* SrIr<sub>2</sub>In<sub>9</sub> [P6/mmm, hexagonal], neutral indium vacancy (10-fold site), 36-site supercell, all Δμ = 0 relative to the elemental phases: MACE-MPA-0 (machine-learned potential) formation energy 0.8 eV